Computed values

A Sb atom occupying a N lattice site (Sb_N) in wurtzite aluminum nitride (charge +2, spin 1, about Cs symmetry, nucleus: N with 4 Al at 1.87 to 1.91 Å, 2.99 Å from the atom with the most spin, mean of 2 alike) was studied in DD-PBE0 on HSE06 geometries, where its ¹⁴N isotropic hyperfine coupling constant equals 9.24 MHz, its ¹⁴N dipolar HFCC A_dip (A∥ = A_iso + 2A_dip) equals 3.07 MHz, its quadrupolar coupling constant CQ for nitrogen-14 equals -0.40 MHz and its atomic spin population (Voronoi partitioning) equals 0.119 electrons.